r2SCAN meta-GGA run on V_O–2H complex near the Al2O3/In0.5Ga0.5As(110) interface, on the amorphous Al2O3 side, 0.3 Å from interface 1 between Al2O3 and the top (110) face of In0.5Ga0.5As (remark: one site in one model; one charge is only metastable; the glass itself may hold the carrier; the same calculation in HSE06 missed its lab check) finished: transition level above valence band of In0.5Ga0.5As (+1/0) = -0.20 eV